Calculations on the reaction HfCl3* → HfCl2* + Cl* (further dissociation; following HfCl4 → HfCl3* + Cl*; the grafted Hf is bonded to three O of the surface) on unfunctionalized a-InGaZnO₄ (computational cell spanning 1.16 nm^2) with HSE06-D3(BJ)//r2SCAN+rVV10 (remark: one patch of a glass that a learned potential made; other bonds change too) yield a theoretical E_gap (thin slab, incl. surface states, TS) of 3.08 eV and a theoretical thin-slab band gap including surface states with the products adsorbed of 3.09 eV.